Computed values

SiN2 [Pa-3], holes by HSE06 + SOC => maximum PF/τ at 300 K 36 ×10¹⁰ W/(m K² s), maximum PF/τ at 600 K 79 ×10¹⁰ W/(m K² s), maximum PF/τ at 900 K 120 ×10¹⁰ W/(m K² s)